Calculated properties

formula  space group  system  theory  remark  binding energy to the dislocation (positive = attractive) at a Fermi level 0.64 eV above the VBM [eV]  binding energy to the dislocation (positive = attractive) at a Fermi level 2.23 eV above the VBM [eV]
SiC  No. 216  substitutional Ge on the Si site at the Si-core 90° Shockley partial, Burgers vector 1/6⟨112⟩, line along ⟨110⟩, glide plane (111), core structure: glide set, with the double-period reconstruction, one defect per 12.3 Å of line  HSE06 on r2SCAN geometries  the same calculation in r2SCAN missed its lab check in Si  0.30  0.28